First-principles data

Q: What does r2SCAN+rVV10//rev-vdW-DF2 give for SiH3 on Si-precovered Rh(211) (3.7 Si/nm²) (1.07 nm² cell) (remark: the same calculation in rev-vdW-DF2 missed its lab check on clean surfaces; an adsorbed state may be short-lived; a bond is so stretched that an adsorbate may be little more than its pieces; the slab's lower magnetic state isn't used)?
A: The change in adsorbate binding energy from the clean surface (positive = weakened, negative = strengthened) is 0.08 eV.

Q: What does r2SCAN+rVV10 give for a freestanding (100)-oriented Hf0.5Zr0.5O2 thin film 6 cation layers thick, cut from the ferroelectric orthorhombic Pca2_1 phase (polar axis c, Hf and Zr in alternate planes, 1×2 cell, bare, doped with 1 Be for Hf and 1 O vacancy per 51 Å² cell, dopants in the outermost cation layer at the face with the lower vacuum level before doping) (remark: not checked against measurements)?
A: The mean doping-induced bond-vector change in cation layer 1 from the face with the higher pre-doping vacuum level is 0.00 Å, the mean doping-induced bond-vector change in cation layer 2 from the face with the higher pre-doping vacuum level is 0.01 Å, the mean doping-induced bond-vector change in cation layer 3 from the face with the higher pre-doping vacuum level is 0.01 Å, the mean doping-induced bond-vector change in cation layer 4 from the face with the higher pre-doping vacuum level is 0.03 Å, the mean doping-induced bond-vector change in cation layer 5 from the face with the higher pre-doping vacuum level is 0.16 Å and the mean doping-induced bond-vector change in cation layer 6 from the face with the higher pre-doping vacuum level is 0.60 Å.

Task: estimate the rev-vdW-DF2 result for the transition state for diffusion of C into the Ru(10-11) surface (1.5 C atoms/nm², between its most stable site up to 2.15 Å deep and that 2.15 to 4.3 Å deep).
Answer: Δr_max (host atoms) 0.50 Å and deformation energy E_def of the host lattice 1.93 eV

Q: What does r2SCAN give for a Zn atom (bonded to 4 O at 1.91 to 2.07 Å) in amorphous indium gallium zinc oxide with an atomic ratio of In:Ga:Zn = 1:3:6 (defect-free, quenched sample 6) (remark: such values missed their lab check; a learned potential made the glass)?
A: The ⁶⁷Zn quadrupole coupling constant (C_Q) is 30.6 MHz and the quadrupolar asymmetry parameter ηQ is 0.47.

Task: estimate the HSE06 result for the vacancy–Y complex (V(Al)–Y(Al)) in wurtzite AlN [P63mc, no. 186] (charge -1, spin 1, about Cs symmetry, nucleus: Al with 4 N at 1.86 to 1.90 Å, 1.86 Å from the atom with the most spin, mean of 2 alike) (remark: the isotropic part lacks core polarization).
Answer: isotropic hyperfine parameter a for ²⁷Al -13.5 MHz and axial part b of the aluminum-27 hyperfine interaction (A∥ = A_iso + 2b) 0.59 MHz

Q: What does PBE0-D3(BJ)/SMD//B3LYP-D4 give for the aqueous-phase reaction of HF2⁻ with Si(SiH3)(OH)2-SiH3 (Si cluster model) that breaks the Si-Si bond (no further explicit waters, etchant at 1 mol/L, associative path) (remark: this method missed its lab check; with so few waters the barrier may be far off)?
A: The Gibbs free energy of activation ΔG‡ at 25 °C for the greatest climb from the reactants or any previously reached minimum is 44.1 kJ/mol and the base-10 logarithm of the per-bond Eyring rate in s⁻¹ at 25 °C and an etchant concentration of 1 mol L⁻¹ is 5.1.

Task: estimate the HSE06 result for the vacancy–Al complex (V(O)–Al(Hf)) in baddeleyite-type HfO2 (on the O site with 4 Hf neighbours at a mean 2.20 Å, net spin 0 μB at charge -1 and 1 μB at charge -2) (remark: the pair isn't bound at some charges; such barriers missed their lab check, and real ones can be far lower).
Answer: electron capture barrier Eb (classical, CCD, initial charge state q = -1) 0.14 eV

Q: What does DD-PBE0 on HSE06 geometries give for Tc incorporated on the Si sublattice (Tc(Si)) in alpha-quartz SiO2 [P3221, no. 154] (charge 0, spin 1/2, about C2 symmetry) (remark: the ground state is unsure)?
A: The total oxygen spin population is 0.20 electrons, the total silicon spin population is 0.02 electrons and the total technetium spin population is 0.78 electrons.

Task: estimate the PBE0-D3(BJ)//ωB97X-D3(BJ) result for the Al(CH3)2Cl···(CH3)3CNH2 reactant complex on the gas-phase protonolysis pathway to Al((CH3)3CNH)(CH3)2 + HCl (singlet) (remark: not checked against measurements).
Answer: H_rel (298 K, separated reactants as zero) -130.1 kJ/mol

Q: What does binary-encounter-Bethe (BEB) theory on G0W0 levels//ωB97X-D3(BJ) give for gaseous CuCl(thf) (name: chloro(tetrahydrofuran)copper) (remark: not checked against measurements)?
A: The total ionization cross section at an incident electron energy of 10 eV is 0.251 Å², the total ionization cross section at an incident electron energy of 12 eV is 0.942 Å², the total ionization cross section at an incident electron energy of 15 eV is 2.48 Å², the total ionization cross section at an incident electron energy of 20 eV is 5.81 Å², the total ionization cross section at an incident electron energy of 30 eV is 11.4 Å² and the total ionization cross section at an incident electron energy of 50 eV is 16.7 Å².

Q: What does harmonic transition-state theory on RPBE//rev-vdW-DF2 give for MoOCl4(ads) → MoCl4(ads) + O(ads) on MoSi2(112) (tetragonal, Si termination, Cl precoverage 6.5 nm⁻²) (1.24 nm² cell) (remark: the surface itself rearranges; the layer rearranges into a higher form than its reference, and a lower one may exist; an adsorbed state may be short-lived; may include a further rebuilding of the surface; the barrier may be far too high, as the top wasn't joined to the reactant; no saddle, as the path falls straight to the products; may be too fast, as any rise to the separated fragments isn't counted; the reactant is unbound in this method, so this means little)?
A: The lg(k_fwd/s⁻¹) at 200 °C is -10.1, the lg(k_fwd/s⁻¹) at 300 °C is -6.5 and the lg(k_fwd/s⁻¹) at 400 °C is -4.0.

Task: estimate the ωB97X-D3(BJ) result for the reactant complex of the gas-phase protolysis W(CH3O)2Br3 + CH3OH → W(CH3O)3Br2 + HBr (doublet).
Answer: W-Br internuclear distance for the bond broken in going from reactants to products 2.57 Å, Mayer bond order of the W–Br bond broken in the reaction 0.78, H-O internuclear distance for the bond broken in going from reactants to products 0.97 Å, Mayer bond order of the H–O bond broken in the reaction 0.91, r(W–O) for the bond made in the reaction 2.20 Å and MBO(W–O) for the bond formed during the reaction 0.40

Q: What does HSE06 band edges on the r2SCAN+rVV10 line-up give for a shorted capacitor of wurtzite Al0.67Sc0.33N (0001) between Ti-ended TiN(111) electrodes (8 cation planes thick, ordered alloy with zigzag chains of the rarer cation, rock-salt TiN strained to fit the film, single domain, with 1/3 F added for each outermost cation at its top interface, polarized toward the top interface) (remark: this method missed its lab check; the electrode is strained by up to 5.6%)?
A: The electron SBH at the interface on the tail side of the polarization vector is 0.92 eV, the electron barrier Φe at the interface with positive bound polarization charge is 1.62 eV, the hole SBH at the interface on the tail side of the polarization vector is 3.30 eV and the Φp (P pointing toward the interface) is 2.61 eV.

Q: What does RPBE//rev-vdW-DF2 give for Cu(acac)2 adsorbed on Al/Cu-terminated θ-CuAl2(101) (acac: acetylacetonate) (remark: the same calculation in rev-vdW-DF2 missed its lab check; some starts fell apart, so it may be short-lived)?
A: The adsorption energy E_ads (negative = bound) is -2.16 eV and the ΔEf [Cu(s), CH4(g), H2O(g), H2(g) reference] is 11.25 eV.

Task: estimate the RPBE//rev-vdW-DF2 result for the surface reaction Ta(NH2)I5* → TaI5* + NH2* on the N termination of ε-phase TaN(10-11) (remark: the path may rise further; only an estimate, as no saddle converged; a reactant or product has no intact minimum).
Answer: barrier height from the adsorbed reactant to the transition state 0.19 eV

Task: estimate the LAK on r2SCAN geometries result for an O atom (bonded to 2 In, 1 Ga and 1 Zn; 2.87 Å from the defect) at an O vacancy with one H 2.4 Å away (charge -1; as H on metal; the missing O was bonded to 3 In and 1 Ga; the metals nearest to the vacant site are Ga at 1.4 Å, In at 1.9 Å, In at 2.1 Å, In at 2.5 Å and Ga at 3.4 Å) in amorphous InGaZnO4 (remark: such values missed their lab check; a learned potential made the glass; it may ionize in a larger cell; metals trap two of the electrons, and in HSE06 such forms are almost never as stable as charge +1; the sign means little, as η is near 1).
Answer: C_Q(¹⁷O) 1.97 MHz